DFT results

When LuAlF6 (P42/n) is calculated with r2SCAN, the volumetric mass density is 4.52 g cm⁻³, the energy relative to competing phases is 29 meV atom⁻¹ and the cohesive energy of the solid is 5.75 eV per atom.
We ran r2SCAN on Pd2Tl (P63/mmc) and found that its volumetric mass density is 13.21 g cm⁻³, its energy relative to competing phases is 45 meV atom⁻¹, its cohesive energy of the solid is 3.64 eV per atom and its DOS at the Fermi level is 0.32 per eV per atom.
When SrTiSiO5 (C2/c) is calculated with r2SCAN, the volumetric mass density is 4.15 g cm⁻³, the energy relative to competing phases is 4 meV atom⁻¹ and the cohesive energy of the solid is 6.47 eV per atom.
We ran r2SCAN on MoAlSi (Fdd2) and found that its volumetric mass density is 5.89 g cm⁻³, its energy relative to competing phases is 29 meV atom⁻¹, its cohesive energy of the solid is 5.02 eV per atom and its DOS at the Fermi level is 0.54 per eV per atom.
When defect chalcopyrite ZnIn2Te4 is calculated with PBEsol, the volumetric mass density is 5.84 g cm⁻³. As measured, ZnIn2Te4 (I-4) has a density of 5.83 g/cm³ (defect chalcopyrite).
We ran r2SCAN on Zn2NBr (Ima2) and found that its volumetric mass density is 5.14 g cm⁻³ and its cohesive energy of the solid is 2.74 eV per atom.
We ran r2SCAN+rVV10 on TlBiSe2 (R-3m) and found that its volumetric mass density is 8.05 g cm⁻³, its energy relative to competing phases is -48 meV atom⁻¹ and its cohesive energy of the solid is 3.08 eV per atom.
When TlAgSe (F-43m) is calculated with r2SCAN+rVV10, the volumetric mass density is 8.55 g cm⁻³, the energy relative to competing phases is 145 meV atom⁻¹ and the cohesive energy of the solid is 2.90 eV per atom. In the lab, TlAgSe (TiNiSi type, Pnma) shows a density of 8.93 g/cm³ (X-ray diffraction).
We ran r2SCAN+rVV10 on ThP2S6 (P42/m) and found that its volumetric mass density is 3.43 g cm⁻³, its energy relative to competing phases is -29 meV atom⁻¹ and its cohesive energy of the solid is 4.53 eV per atom.
When FeOCl-type ZrNBr is calculated with r2SCAN+D4, the volumetric mass density is 4.69 g cm⁻³ and the energy relative to competing phases is 33 meV atom⁻¹.
When SrAgSb (P63/mmc) is calculated with r2SCAN, the volumetric mass density is 6.14 g cm⁻³, the energy relative to competing phases is -99 meV atom⁻¹ and the cohesive energy of the solid is 3.28 eV per atom.
When ScNbCo2Bi2 (I-42d) is calculated with r2SCAN+rVV10, the volumetric mass density is 9.96 g cm⁻³, the energy relative to competing phases is 37 meV atom⁻¹ and the cohesive energy of the solid is 4.63 eV per atom.